{"formula": "W–O bond cleavage in WO2(OH)-OWO2OH (a cluster model of WO3) by H2O2 in aqueous solution with the reagent's O–O bond left intact", "case": "with 3 extra explicit water molecules and 1 M etchant, route where the new group first attaches to the metal", "xc": "r2SCAN-D4/SMD//B3LYP-D4", "remark": "this method missed its lab check; includes the metal's uptake of water; the metal may hold too few waters; forms with a further bridge, which can be much lower, were left out", "Gibbs energy of the product complex relative to the separated reactants (25 °C) [kJ/mol]": -27.2}